Computed values

Task: estimate the HSE06 ΔSCF on r²SCAN+rVV10 geometries result for a surface Zr atom (bonded to 6 O, and to Cl of the adsorbate; 1.6 Å below the adsorbate-free surface's top heavy atom) beside reacted SOCl2 (split into OS (on O and Zr), HCl (with H from the slab, on Zr) and Cl (on Zr)) on hydroxylated monoclinic ZrO2(-111), with 4.5 bridging OH per nm² (coverage 0.75 per nm²) (remark: its lab check passed, but had no case like this; its calibration, in a metal, may not carry over; other products may be lower; less sure for a transition metal in a compound).
Answer: binding energy Eb of the zirconium 3d5/2 level with respect to the vacuum level of the surface without adsorbates (calibrated to one measured line) 185.87 eV